Computed values

ordered Sn<sub>0.25</sub>Ge<sub>0.75</sub>Cl<sub>2</sub> in #187; rev-vdW-DF2; calculated band gap: 1.98 eV
hcp elemental cadmium, under an applied pressure of 4 GPa; GGA-PBEsol; electronic density of states near the Fermi level (within about 0.2 eV): 0.204 states/eV per atom; average v<sub>F</sub>: 13.98 10⁵ m/s
NbCr<sub>3</sub>N<sub>4</sub> in #123; MACE-MPA-0 (machine-learned potential); E<sub>f</sub>: -0.53 eV atom⁻¹
As<sub>2</sub>Te<sub>2</sub>O in #160; SevenNet-l3i5+D3(BJ) (machine-learned potential); lowest zone-center optical phonon frequency (negative if imaginary): -326.2 cm^-1
In<sub>4</sub>AuNi<sub>7</sub> in #10, sheared by +1.5% between the [100] and [010] axes; GGA-PBEsol; electronic density of states near the Fermi level (within about 0.4 eV): 0.703 states/eV per atom; total energy per atom referenced to zero strain: 0.379 meV atom⁻¹; shear stress τ: 0.558 GPa
RuAl in P-6m2; GGA-PBE; E<sub>f</sub>: -0.46 eV atom⁻¹ [experiment: RuAl (Pm-3m): formation enthalpy -120 kJ/mol]
ordered Y<sub>3</sub>Sc<sub>0.5</sub>Al<sub>0.5</sub>N<sub>4</sub> in #12, uniaxially strained by -3% along [001]; GGA-PBEsol; maximum distance from Al to its first-shell neighbors: 2.264 Å; average Poisson strain: 0.766 %
GdCr2Ge2 in I4/mmm; GGA-PBEsol (remark: doubtful); spin polarisation of the electronic states near the Fermi level: 42.35 %